r2SCAN run on amorphous InGaZnO4, O atom (bonded to 3 In and 1 Zn; 2.54 Å from the defect) at an O vacancy holding two H (charge 0; as one H on metal and a hydroxyl; the missing O was bonded to 3 In; nearest metals In at 2.0 Å, In at 2.1 Å, In at 2.3 Å, Zn at 3.0 Å and Zn at 3.2 Å) (remark: not checked against measurements; a learned potential made the glass; it may ionize in a larger cell; includes a lasting rearrangement of the glass; with the core hole its sign may differ) finished: initial-state O 1s binding-energy shift (relative to its element's mean in the defect-free film) = 0.13 eV, initial-state O 1s binding-energy shift (relative to the same atom without the defect) = 0.02 eV